[transition-state theory on r²SCAN+rVV10] α-cristobalite SiO2(101) at a hydroxyl coverage of 4.9 nm⁻² (one OH per silanol Si), reaction Sn-O-H* + InMe3 → Sn-O-InMe2* + CH4 (next cycle's ligand exchange; following O-H* + SnCl4 → O-SnCl3* + HCl and then O-SnCl3* + H2O → O-SnCl2(OH)* + HCl and then O-SnCl2(OH)* + H2O → O-SnCl(OH)2* + HCl and then O-SnCl(OH)2* + H2O → O-Sn(OH)3* + HCl; the grafted Sn is bonded to one O and one OH of the surface), simulation cell of area 1.63 nm² (remark: this method missed its lab check on barriers; other bonds change too; the starting surface has a lower form): log10 of the barrier-crossing rate in s⁻¹ per vacant site from the gas phase at 200 °C and 1 Torr = 3.8, log10 of the barrier-crossing rate in s⁻¹ per vacant site from the gas phase at 300 °C and 1 Torr = 3.0, log10 of the barrier-crossing rate in s⁻¹ per vacant site from the gas phase at 400 °C and 1 Torr = 2.5, base-10 logarithm of the forward reaction rate constant (s⁻¹) from the adsorbed complex at 100 °C = 4.3, base-10 logarithm of the forward reaction rate constant (s⁻¹) from the adsorbed complex at 200 °C = 5.9, base-10 logarithm of the forward reaction rate constant (s⁻¹) from the adsorbed complex at 300 °C = 6.9